{"formula": "Mg2CdZnS4", "sg": "P3m1", "case": "P3m1 order with 30% unlike pairs", "xc": "HSE", "energy relative to the P3m1 ordering with 20% unlike pairs [meV/atom]": 0.912}